Calculated properties

| compound | space group | functional | result |
|---|---|---|---|
| SrAg₂Ga₂ intermetallic | P4/nmm | r²SCAN | intensity reflection coefficient at 450 nm 68 %; intensity reflection coefficient at 550 nm 75 %; intensity reflection coefficient at 633 nm 76 %; intensity reflection coefficient at 650 nm 76 % |
| LiTlFe2Br8 | C2/m | r²SCAN+U+rVV10 | electron effective mass along a 18 m₀; electron m* (∥ b) 26 m₀ |
| Y2Ni2In | Cmmm | r²SCAN | mean Bader effective charge Q_B of Y 1.59 e; mean Bader effective charge Q_B of Ni -1.10 e; mean Bader effective charge Q_B of In -0.97 e |
| PtCu₂Au intermetallic | Cmmm | r²SCAN | formation energy per atom -0.14 eV/atom |